First-principles data

Within DFT-LDA, polar orthorhombic (space group No. 29) ZrO2 with Si on 3.12% of cation sites and uncompensated V_O on 3.12% of the O sublattice (zero stress, single Zr31SiO62 SQS, single domain, axis 1 ∥ long axis, axis 3 ∥ P (fluorite reference)) (remark: not checked against measurements) is found to have an elastic constant C44 of 85 GPa, an elastic constant C55 of 84 GPa and an elastic constant C66 of 121 GPa.
the aqueous oxidation of the Si-Si bond of SiH2-SiH2 in the ring SiH2(SiH2)3 (a cluster model of amorphous silicon) by H2O2 (3 further explicit waters, etchant at 1 mol/L, an alternative to the lowest path found, multistep oxidation) was studied in PBE0-D3(BJ)/SMD//B3LYP-D4 (remark: this method missed its lab check), where its Gibbs energy barrier at 25 °C (largest rise from the reactants or any minimum reached first) equals 99.8 kJ/mol.
a free-standing (111) film of 5 cation layers cut from polar orthorhombic (Pca21) Hf0.5Zr0.5O2 (polar axis c, Hf and Zr in alternate planes, with 1 × (O²⁻ added on the positive face and O²⁻ taken off on the negative face) per 45 Å² cell) was studied in r2SCAN+rVV10 (remark: not checked against measurements; it may have no barrier to the lower form; only metastable), where its mean bond length in cation layer 1 (counted from the polarization's positive face) equals 2.100 Å, its mean bond length in cation layer 2 (counted from the polarization's positive face) equals 2.142 Å, its mean bond length in cation layer 3 (counted from the polarization's positive face) equals 2.136 Å, its mean bond length in cation layer 4 (counted from the polarization's positive face) equals 2.134 Å and its mean bond length in cation layer 5 (counted from the polarization's positive face) equals 2.095 Å.
Within rev-vdW-DF2 on r2SCAN+rVV10 geometries, one HCl molecule on free-standing monolayer h-BN with a triangular nine-atom hole (six B and three N) whose 9 rim atoms each carry one H (remark: r2SCAN+rVV10 missed its lab check on the few such cases measured; the molecule can also react with the sheet) is found to have an adsorption energy (in its physisorption well, negative if bound) of -0.450 eV.
The reaction O-H* + Hf(NMe2)4 → O-Hf(NMe2)3* + HNMe2 (Hf(NMe2)4 = tetrakis(dimethylamido)hafnium) at a full inhibitor layer of 3-hexyne (bound by hexyne + H* → C6H11*; 2.7 per nm²), less one molecule per cell, on amorphous TiO2 with 4.1 OH per nm² (1.46 nm² cell) was studied in r2SCAN+rVV10 (remark: not checked against measurements; one patch of a glass that a learned potential made; the top may be a constrained point on the way into the layer), where its transition-state energy (relative to the separated reactants) equals -0.57 eV and its shift of the transition-state energy by the inhibitor (inhibited less uninhibited surface, each at its best site) equals 1.62 eV.
Within r2SCAN + Boltzmann transport with a constant relaxation time, rock salt ScS (space group Fm-3m) (crystal structure from r2SCAN) (remark: this method missed its lab check on Hall coefficients for a constant mean free path) is found to have an ordinary weak-field Hall coefficient at 295 K (negative if electron-like) of -1.77 ×10⁻¹⁰ m³/C.
Within transition-state theory on r2SCAN+rVV10, the reaction [C5H9O2]* + HfCl4 → Cl* + [C5H9O2]HfCl3* at a full inhibitor layer of pivalic acid (bound by tBuCOOH → C5H9O2* + ½ H2; 3.8 per nm²) on bare Ru(0001) (1.57 nm² cell, gas at 10 Pa) (remark: not checked against measurements; from a constrained structure, not a true saddle; the top may be a constrained point on the way into the layer; with estimated vibrations) is found to have a log10 of the prefactor of the reaction from the adsorbed state in s⁻¹ (250 °C) of 12.6 and a log10 of the rate constant of the reaction from the adsorbed state in s⁻¹ (250 °C) of 2.5.
Within r2SCAN-D4//ωB97X-D3(BJ), the gas-phase dissociative ionization e⁻ + AlMe(NCO) → Al(NCO) + CH3⁺ + 2 e⁻ (remark: not checked against measurements) is found to have a thermochemical threshold energy at 0 K of 11.81 eV.
Within PBEsol + a Boltzmann size-effect model, hexagonal Al2Pt3Sr (space group P6/mmm) ((10-11) single crystal, transport along [-12-10], fully diffuse surface scattering (p = 0)) (remark: not checked against measurements; its bulk resistivity comes from a calculation that missed its lab check; the lattice has imaginary phonons at 295 K in one or more functionals) is found to have a thin-film resistivity at 295 K (5 nm thick) of 55.9 μΩ cm, a thin-film resistivity at 295 K (10 nm thick) of 42.7 μΩ cm and a thin-film resistivity at 295 K (20 nm thick) of 34.9 μΩ cm.
bond scission in Ta(CH2)(CH3)2Cl2* to give Ta(CH3)2Cl2* and CH2* on the N-terminated ε-TaN(10-11) slab was studied in harmonic transition-state theory on r2SCAN+rVV10//rev-vdW-DF2 (remark: the same calculation in rev-vdW-DF2 missed its lab check on barriers), where its log10 of the forward rate constant in s⁻¹ (200 °C) equals 6.5, its log10 of the forward rate constant in s⁻¹ (300 °C) equals 7.6, its log10 of the forward rate constant in s⁻¹ (400 °C) equals 8.5 and its log10 of the backward rate constant in s⁻¹ (300 °C, per site at unit coverages) equals 4.3.
Within DFT (PBEsol), Ni-doped polar orthorhombic Hf0.5Zr0.5O2 (Pca2₁) with Ni on 6.25% of cation sites and charge-compensating vacancies on 3.12% of O sites (zero stress, single Hf15Zr15Ni2O62 SQS, single domain, axis 1 ∥ long axis, axis 3 ∥ P (fluorite reference)) (remark: not checked against measurements) is found to have an elastic constant C11 of 340 GPa, an elastic constant C22 of 359 GPa, an elastic constant C33 of 370 GPa, an elastic constant C23 of 129 GPa, an elastic constant C13 of 113 GPa and an elastic constant C12 of 139 GPa.
Within CCSD(T)//ωB97X-D3(BJ), F atom loss from gaseous GeF2Cl2 to form GeFCl2 (remark: not checked against measurements) is found to have a bond dissociation energy at 0 K of 5.30 eV.
Within HSE06 + Boltzmann transport with a constant relaxation time, hexagonal Hg3La (space group P63/mmc) (crystal structure from r2SCAN) (remark: the same calculation in r2SCAN missed its lab check on Hall coefficients for a constant mean free path; the mean Hall coefficient's sign depends on the scattering that is assumed) is found to have an ordinary weak-field Hall coefficient at 295 K (negative if electron-like) (field along a) of -2.68 ×10⁻¹⁰ m³/C, an ordinary weak-field Hall coefficient at 295 K (negative if electron-like) (field along c) of -0.804 ×10⁻¹⁰ m³/C and an ordinary weak-field Hall coefficient at 295 K (negative if electron-like) (averaged over directions) of -2.06 ×10⁻¹⁰ m³/C.
Within transition-state theory on rev-vdW-DF2//r2SCAN+rVV10, HfCl4 adsorbed on a full inhibitor layer of (dimethylamino)trimethylsilane (bound by SiMe3(NMe2) + H* → SiC3H9* + C2H7N; 2.7 per nm²) on OH-terminated a-WO3 (4.1 OH/nm²) as a model for tungsten native oxide (surface cell area 1.46 nm², p = 10 Pa) (remark: not checked against measurements; one patch of a glass that a learned potential made; with estimated vibrations) is found to have a log10 of the equilibrium fractional coverage by the intact molecule, ignoring reactions (250 °C) of -10.1.
Within r2SCAN meta-GGA, an O atom (bonded to 3 In and 1 Zn; 3.13 Å from the defect) at an O vacancy holding two H (charge 0; as two H on metals; the missing O was bonded to 2 In and 2 Zn; nearest metals Zn at 1.9 Å, In at 2.1 Å, In at 2.2 Å, Zn at 3.0 Å and Zn at 3.3 Å) in In-Zn-O in the amorphous phase (In:Zn at. ratio 1:2) (remark: not checked against measurements; a learned potential made the glass; with the core hole its sign may differ) is found to have an initial-state O 1s binding-energy shift (relative to its element's mean in the defect-free film) of 0.08 eV and an initial-state O 1s binding-energy shift (relative to the same atom without the defect) of 0.13 eV.
Within r2SCAN meta-GGA, an O atom (bonded to 3 Ga; 3.68 Å from the defect) at an O vacancy holding one H (charge -1; as H on metal; the missing O was bonded to 1 In, 2 Ga and 1 Zn; nearest metals Ga at 1.8 Å, In at 2.0 Å, In at 2.2 Å, Zn at 2.5 Å and In at 3.2 Å) in amorphous indium gallium zinc oxide with an atomic ratio of In:Ga:Zn = 1:2:1 (remark: not checked against measurements; a learned potential made the glass; the structure isn't a minimum in HSE06; metals trap two of the electrons, and in HSE06 such forms are almost never as stable as charge +1; without the cell's charged background, about 0.2 eV higher per unit of positive charge; with the core hole its sign may differ) is found to have an initial-state O 1s binding-energy shift (relative to its element's mean in the defect-free film) of -0.32 eV and an initial-state O 1s binding-energy shift (relative to the same atom without the defect) of -0.33 eV.